Computed values

HSE06 run on CrSnS3 [P2_1/m] finished: theoretical smallest direct gap = 1.19 eV
r2SCAN run on LiTl3F6 [Fm-3m] finished: theoretical smallest direct gap = 3.53 eV, theoretical SOC-corrected band gap = 3.48 eV
r²SCAN+U+rVV10 run on Sn2WF8 [C2/m] finished: theoretical smallest direct gap = 2.19 eV, theoretical SOC-corrected band gap = 2.22 eV
HSE06 run on C12H16AgBF4N4O2 [P-4] finished: theoretical smallest direct gap = 6.60 eV, theoretical SOC-corrected band gap = 6.53 eV
r²SCAN+rVV10 run on Cs2SiTe2S [C2/m] finished: theoretical smallest direct gap = 2.32 eV, theoretical SOC-corrected band gap = 2.21 eV
HSE06 run on K2PmYO4 [P2/m] (remark: 4f levels left out) finished: theoretical smallest direct gap = 5.35 eV
HSE06 run on MgCd4O5 [I-4] finished: theoretical smallest direct gap = 1.63 eV, theoretical SOC-corrected band gap = 1.61 eV
r²SCAN+rVV10 run on C16H12N8Zn [C2/c] finished: theoretical smallest direct gap = 3.86 eV
HSE06 run on Rb3ErNb2O8 [P-3m1] (remark: 4f levels left out) finished: theoretical smallest direct gap = 6.07 eV
r²SCAN+rVV10 run on PbCN2 [Pnma] finished: theoretical smallest direct gap = 2.26 eV, theoretical SOC-corrected band gap = 1.83 eV
HSE06 run on CaMn2Si4O12 [P1] finished: theoretical smallest direct gap = 2.62 eV
HSE06 run on LiYbSb [Pnma] finished: theoretical smallest direct gap = 0.50 eV, theoretical SOC-corrected band gap = 0.33 eV, theoretical minimum direct band gap with spin-orbit coupling = 0.33 eV
HSE06 run on EuGaTeO6 [P312] finished: theoretical smallest direct gap = 3.31 eV
HSE06 run on KNa3U2Se6 [C2/m] finished: theoretical smallest direct gap = 2.45 eV
HSE06 run on K2MnSnCl6 [P-1] finished: theoretical smallest direct gap = 3.82 eV, theoretical SOC-corrected band gap = 3.67 eV
HSE06 run on TlPbMnCl5 [C2/c] finished: theoretical smallest direct gap = 4.78 eV, theoretical SOC-corrected band gap = 4.12 eV
HSE06 run on C13H18N2O5 [P2_1] finished: theoretical smallest direct gap = 4.71 eV, theoretical SOC-corrected band gap = 4.69 eV
HSE06 run on C18H10Cl2N2O [P-1] finished: theoretical smallest direct gap = 3.88 eV, theoretical SOC-corrected band gap = 3.88 eV
HSE06 run on LiMnF5 [Pmmn] finished: theoretical smallest direct gap = 3.76 eV
HSE06 run on CsRbNpF6 [P-31c] finished: theoretical smallest direct gap = 4.19 eV
HSE06 run on Na2Ca3NpO6 [C2/m] finished: theoretical smallest direct gap = 3.80 eV
HSE06 run on VOF3 [Cm] finished: theoretical smallest direct gap = 4.88 eV, theoretical SOC-corrected band gap = 4.84 eV
HSE06 run on CsAuBr2F [I4/mmm] finished: theoretical smallest direct gap = 0.45 eV, theoretical SOC-corrected band gap = 0.39 eV, theoretical minimum direct band gap with spin-orbit coupling = 0.40 eV
HSE06 run on C6H15SSb [P31c] finished: theoretical smallest direct gap = 4.98 eV, theoretical SOC-corrected band gap = 4.92 eV, theoretical minimum direct band gap with spin-orbit coupling = 4.96 eV
HSE06 run on Cu2HfSe2S [C2/m] finished: theoretical smallest direct gap = 1.58 eV, theoretical SOC-corrected band gap = 1.36 eV, theoretical minimum direct band gap with spin-orbit coupling = 1.57 eV
HSE06 run on Ag3(NO3)2(N3) [Cmc2_1] finished: theoretical smallest direct gap = 3.58 eV, theoretical SOC-corrected band gap = 3.53 eV
HSE06 run on Li2ZnGeO4 [Pmn21] finished: theoretical smallest direct gap = 5.04 eV, theoretical SOC-corrected band gap = 5.04 eV
r2SCAN run on LiRa2AmO6 [Fm-3m] finished: theoretical smallest direct gap = 0.53 eV, theoretical SOC-corrected band gap = 1.36 eV
r2SCAN run on NbAsO4 [Pnna] finished: theoretical smallest direct gap = 3.19 eV
HSE06 run on Na(NH3)2NH2 [C2221] finished: theoretical smallest direct gap = 4.11 eV, theoretical SOC-corrected band gap = 4.05 eV
HSE06 run on LiGaPaCl6 [P-31c] finished: theoretical smallest direct gap = 3.38 eV
HSE06 run on Ba5P2O2 [Ima2] finished: theoretical smallest direct gap = 1.94 eV, theoretical SOC-corrected band gap = 1.86 eV